{"formula": "HfSnSiGeO8", "sg": "Cm", "xc": "DFT (PBEsol)", "remark": "doubtful: it includes the strain energy of another functional's geometry", "mixing enthalpy with respect to Cm HfSnGe2O8 and Cm HfSnSi2O8 [meV atom⁻¹]": 4.478}